DFT results

[r2SCAN+rVV10] vacuum-separated Hf0.5Zr0.5O2 (110) slab containing 6 cation planes and constructed from the tetragonal structure (space group P42/nmc), indexed with a = 3.6 Å, b = 3.6 Å, c = 5.2 Å, Hf and Zr on alternating planes, each surface with 1 × (2 Cl in place of one O) per 26 Å² (remark: not checked against measurements; the film left that phase as it relaxed, and what it became depends on the search): mean bond length in cation layer 1 (counted from the face with the higher vacuum level) = 2.162 Å, mean bond length in cation layer 2 (counted from the face with the higher vacuum level) = 2.125 Å, mean bond length in cation layer 3 (counted from the face with the higher vacuum level) = 2.127 Å, mean bond length in cation layer 4 (counted from the face with the higher vacuum level) = 2.127 Å, mean bond length in cation layer 5 (counted from the face with the higher vacuum level) = 2.122 Å, mean bond length in cation layer 6 (counted from the face with the higher vacuum level) = 2.165 Å
[r2SCAN+rVV10] substrate-free ultrathin HfO2 film (polar orthorhombic Pmn21 parent phase, (101) orientation, 6 cation layers), indexed on a 3.4 × 5.1 × 3.8 Å cell, 1 H2O adsorbed on each face per 26 Å² cell, faces labelled by the as-cut polarization (remark: not checked against measurements; the film left that phase as it relaxed, and what it became depends on the search): mean bond length in cation layer 1 (counted from the polarization's positive face) = 2.082 Å, mean bond length in cation layer 2 (counted from the polarization's positive face) = 2.130 Å, mean bond length in cation layer 3 (counted from the polarization's positive face) = 2.142 Å, mean bond length in cation layer 4 (counted from the polarization's positive face) = 2.142 Å, mean bond length in cation layer 5 (counted from the polarization's positive face) = 2.137 Å, mean bond length in cation layer 6 (counted from the polarization's positive face) = 2.115 Å